Simulation summary

* monoclinic Cu5Fe3 (P2/m), external pressure of 4 GPa: PBEsol (remark: doubtful) calculated energy gap 0.00 eV
* rhombohedral LiGdS2 (R-3m), fixed GdInS2 cell: r2SCAN calculated energy gap 2.31 eV
* TiVNb2S8 (P-3m1): PBEsol+SOC calculated energy gap 0.00 eV
* tetragonal Mn2NdBaO5 (P4/mmm): HSEsol calculated energy gap 0.00 eV
* rutile vanadium dioxide, AFM ↑↓↑↓: r2SCAN calculated energy gap 0.00 eV [measured: VO2 (monoclinic, P21/c): optical gap 0.62 eV (semiconducting phase, just below the 340 K transition, optical measurements)]
* Ge7Si (P-4m2), -2.4% biaxial strain in the (001) plane: WC (remark: doubtful: the gap is so narrow that the bands may be crossed or inverted) calculated energy gap 0.08 eV
* rhombohedral COSe (R3m), external pressure of 1 GPa: rSCAN calculated energy gap 4.21 eV
* polar orthorhombic zirconium dioxide, +4.5% shear deformation between [010] and [100]: DD-RSH-CAM calculated energy gap 6.44 eV [measured: unstrained ZrO2 (phase not stated): band gap 5.8 eV (indirect)]
* orthorhombic PtRh2Mo (Pmm2): PBEsol calculated energy gap 0.00 eV
* cubic cadmium oxide (CdO) (Fm-3m): HSE06 calculated energy gap 0.86 eV [measured: band gap 0.84 eV (rocksalt, 300 K, indirect)]
* K5CoSeO2 (P4/mmm): HSE06 calculated energy gap 2.20 eV
* Ga4TeSeS2, 2D sheet, -1.5% uniaxial strain along the shortest lattice vector: PBEsol calculated energy gap 1.42 eV
* tetragonal Cu3Cr (I4/mmm), fixed CrAu3 cell: LDA calculated energy gap 0.00 eV
* monoclinic Mn4CoFe (P21/m): PBEsol (remark: doubtful) calculated energy gap 0.00 eV
* ilmenite cadmium metastannate (R-3): DD-RSH-CAM calculated energy gap 4.02 eV [measured: band gap 3.07 eV (ilmenite)]
* NbRh2Al5 (Cm): HSE06 calculated energy gap 0.00 eV
* Hg5SSeTe3 (R3m): r2SCAN calculated energy gap 0.00 eV
* trigonal Mg5Hg3S7Se (P3m1): B1WC calculated energy gap 1.63 eV
* rhombohedral Nb5C4N (R-3m): r2SCAN calculated energy gap 0.00 eV
* tetragonal InAu2AsSe4 (I-4), fixed Au2GaAsSe4 cell: HSE12s calculated energy gap 0.88 eV
* hexagonal VMgN2 (P63/mmc): HSE06 (remark: doubtful) calculated energy gap 0.42 eV
* K2AlGaS4 (C2): HSE06 calculated energy gap 4.25 eV
* MoPtGa (Cmmm): HISS+SOC (remark: doubtful: it relaxed to a cell whose proportions differ from the given one's by over 8%) calculated energy gap 0.00 eV
* cubic dimagnesium carbide (Mg2C) (Fm-3m): TASK calculated energy gap 1.35 eV